First-principles data

Crystal; System; Theory; Sr charge in Knizia's intrinsic atomic orbital scheme [e]; q_IAO(malonate) [e]; Average net charge per water ligand from IAO population analysis [e]; IAO charge on the hydroxide ligand [e]; IAO partial charge of the most positively charged hydrogen atom [e]
aqueous [Sr(C3H2O4)(OH)(H2O)5]⁻ ion; "roughly dodecahedral, singlet, ligand bound by 2 carboxyl O; ligand, in any protonation state: malonate"; ωB97M-V/SMD//B3LYP-D4 with no outer waters; 1.79; -1.83; -0.07; -0.60; 0.414